Calculated properties

crystal, symmetry, functional, minimum first-shell distance around Co [Å], longest Co–X distance (X = first-shell neighbor) [Å]
Co2TiAl4, Cm, r2SCAN, 2.441, 3.132
Ba2H6CoO6, P21/c, PBE, 2.016, 2.127
Pt2Co2GeSi3, Pm, PBEsol, 2.316, 2.950
Co3Ni2Si10, C2/m, r2SCAN, 2.272, 2.319
CoPtNi6Si4, Pm, PBE, 2.325, 2.833
CoNiSi4, C2/m, LDA, 2.267, 2.298
CoRu3Si4, Pm, PBE, 2.350, 2.431
Co2GeSi, P2_1, PBE, 2.318, 2.828